DFT results

HSE06-D3(BJ)//r2SCAN+rVV10 with a ωB97M-V cluster correction predicts that the etch step (*O)3SiF + HF(g) → (*O)2SiF2 + *OH (HF breaking the Si-O back bond; once the site has reacted with 1 HF) on α-quartz SiO2(0001), fully dehydroxylated, Si–O–Si bridged (1.44 nm² slab model) (remark: not checked against measurements) has an adsorption energy before reaction (negative if bound) of -0.29 eV and a reaction energy (from the separated reactants to the product) of 0.21 eV.